Simulation summary

DFT (LDA) gives AuInGeSe$_2$S$_2$ (C2, No. 5) (under uniaxial strain of -1.6% in the [100] direction) a calculated energy gap of 0.72 eV. DFT-HSE06 gives YGaSnSi (P4/mmm, No. 123) (same cell size and shape as YGaSiGe) a calculated energy gap of 0.00 eV.